Calculated properties

At the r²SCAN level, Ni3VTe4 (space group P-3m1) shows a magnetic moment of 0.18 μ_B/atom. At the r²SCAN level, Sc2TiRh5B2 (space group P4/mbm) shows a magnetic moment of 0.00 μ_B/atom. At the r²SCAN level, monoclinic Hf2 Mn1 Si2 (space group C2/m, no. 12) shows a magnetic moment of 0.00 μ_B/atom. According to r2SCAN+rVV10, tetragonal Ga1 K1 Te2 (space group I-42d, no. 122) has a magnetic moment of 0.00 μ_B/atom. According to HSE06, LiCoCrO4 (space group Imma) has a magnetic moment of 0.29 μ_B/atom. According to r²SCAN, tetragonal Ag1 In3 Sb2 Te2 (space group P-4m2, no. 115) has a magnetic moment of 0.00 μ_B/atom. At the r²SCAN level, La2Ni4AlSi3 (space group P-4m2) shows a magnetic moment of 0.00 μ_B/atom. At the r²SCAN level, triclinic O6 Sb2 Sr3 (space group P-1, no. 2) shows a magnetic moment of 0.00 μ_B/atom. At the r²SCAN level, orthorhombic Co1 Fe5 Ga2 (space group Pbam, no. 55) shows a magnetic moment of 1.78 μ_B/atom. According to r²SCAN, Ba2TaO4 (space group I4/mmm) has a magnetic moment of 0.00 μ_B/atom. At the r²SCAN level, tetragonal Ag1 Cu3 (space group P4/nmm, no. 129) shows a magnetic moment of 0.00 μ_B/atom. At the r2SCAN+rVV10 level, orthorhombic Sc1 Te2 (space group Immm, no. 71) shows a magnetic moment of 0.00 μ_B/atom. According to r²SCAN, B20 OsSi has a magnetic moment of 0.00 μ_B/atom. At the r²SCAN level, trigonal Al1 O6 Ru2 (space group P321, no. 150) (remark: the magnetic order is undecided) shows a magnetic moment of 0.00 μ_B/atom. At the r²SCAN level, triclinic Ir1 La1 O5 (space group P-1, no. 2) (remark: the magnetic order is undecided) shows a magnetic moment of 0.00 μ_B/atom. According to r²SCAN, monoclinic Cd1 Mg2 Se3 (space group Cc, no. 9) has a magnetic moment of 0.00 μ_B/atom.